Calculated properties

HfZrS4 (P-3m1)
functional: r2SCAN+D3(BJ)
E_form: -1.88 eV atom⁻¹

BiLiS (P2_1/m)
functional: r2SCAN+rVV10
E_form: -0.84 eV atom⁻¹

RhRuHf2 (Fm-3m)
functional: SevenNet-l3i5 (machine-learned potential)
E_form: -0.85 eV atom⁻¹

Ga5N2As3 (Imm2)
functional: r2SCAN meta-GGA
E_form: -0.31 eV atom⁻¹

Mg3PI3 (Pm)
functional: WC
E_form: -0.97 eV atom⁻¹

NbSi (Pnma)
functional: HSE06 hybrid DFT
remark: doubtful: it includes the strain energy of another functional's geometry
E_form: -0.65 eV atom⁻¹

BiZn3I3 (Pm)
functional: DFT (PBEsol)
E_form: -0.39 eV atom⁻¹

AgCaSrBa2 (P4/mmm)
functional: r2SCAN meta-GGA
E_form: -0.07 eV atom⁻¹